crystal & case & method & remark & shortest Ti-Ir distance [Å] & Bader charge of the Ti solute [e] & expansion normal to the boundary, relative to the clean one [Å] \\
\hline
titanium at the symmetric [1$\bar{1}$0] tilt boundary Σ3 (112) of fcc iridium & on Ir sites, solute coverage 2.76 atoms/nm² & r2SCAN & the solute's site lies off the boundary plane & 2.67 & 1.62 & 0.00 \\